Boltzmann transport at a constant relaxation time (r2SCAN's bands fitted to HSE06's, with spin-orbit coupling) gives WSi2 (C222, No. 21) a complexity factor with 10²⁰ holes per cm³ at 600 K of 1.2.